DFT results

According to r2SCAN, W7In [P4/mmm] (spin-unpolarized) has a density of 17.73 g/cm^3, a cohesive energy E_c of 7.00 eV atom⁻¹ and a DOS at E_F of 0.577 per eV per atom. According to r2SCAN, ZrSiSb [Cmcm] has a net magnetic moment μ of 0.00 μB per atom. According to r2SCAN, Ta3Re2Ni2C3 [I4/mmm] has a net magnetic moment μ of 0.00 μB per atom. At the PBE level, Zr2Al [P6/mmm] shows a net magnetic moment μ of 0.00 μB per atom.